Calculated properties

Compound  System  Theory  Remark  Minimum non-bonding separation of adsorbate Cl from surface O [Å]  Largest Δd(Si-Cl) on adsorption [Å]
SiMe3Cl adsorbed on amorphous SiO2 with 4.1 F per nm²  coverage 0.69 per nm², intact  r²SCAN+rVV10  one small patch, and a learned potential made the glass; the surface is metastable, as it has a lower form  3.14  0.010